Simulation summary

Compound & Space group & System & Method & Result \\
\hline
SnGeSSe$_{3}$ & P2$_{1}$/m & +1.5% biaxial strain in the (100) plane & HSE06+D3 & a-axis lattice constant 6.229 Å; b 3.714 Å; lattice parameter c 12.82 Å; calculated density 5.155 g/cm³; ⟨d$_{NN}$⟩ 2.542 Å; distance from germanium to the closest atom in its first coordination shell 2.430 Å \\
InGa2TiP4 & P-42m & - & PET-OMat-S (machine-learned potential) & shear modulus (VRH average) 25.64 GPa; Hill-averaged Young's modulus 68.13 GPa; elastic stiffness constant C$_{11}$ 86.08 GPa; elastic stiffness constant C$_{12}$ 50.55 GPa; elastic stiffness constant C$_{13}$ 56.62 GPa; elastic stiffness constant C$_{33}$ 99.74 GPa \\